With GGA-PBE, we obtain for Cd3ZnS2TeSe (Pm) (1 + 1 superlattice) a formation enthalpy of -0.55 eV per atom. With r²SCAN, we obtain for Ti$_4$CN (I-4m2) (remark: doubtful: it includes the strain energy of another functional's geometry) a formation enthalpy of -1.10 eV per atom.